orthorhombic caesium lead bromide (space group Pnma, orthorhombic) | LAK | formation energy -1.71 eV per atom
La2TiBiO6 (space group R3) | MACE-MPA-0+D3(BJ) (machine-learned potential) | formation energy -2.95 eV per atom